DFT results

With r2SCAN, we obtain for a Ga atom (bonded to 4 O; 3.79 Å from the defect) at interstitial H (charge +1; as a hydroxyl; nearest metals Ga at 2.4 Å, Ga at 2.6 Å, Zn at 2.7 Å, Zn at 2.9 Å and In at 3.2 Å) in a-InGaZnO₄ at a low density of 4.75 g/cm³ (remark: not checked against measurements; a learned potential made the glass; without the cell's charged background, about 0.2 eV higher per unit of positive charge; with the core hole its sign may differ) an initial-state Ga 1s core-level binding energy shift relative to the Ga average in the defect-free film of -0.16 eV and an initial-state Ga 1s core-level binding energy shift relative to the same atom in the defect-free structure of 0.05 eV.